We ran r2SCAN with semicore states on a Zn atom (bonded to 5 O at 1.96 to 2.50 Å) in amorphous InGaZnO4 of low density (5.53 g/cm³) (defect-free, quenched sample 8) (remark: such values missed their lab check; a learned potential made the glass) and found that its quadrupole coupling C_Q of ⁶⁷Zn is -15.1 MHz.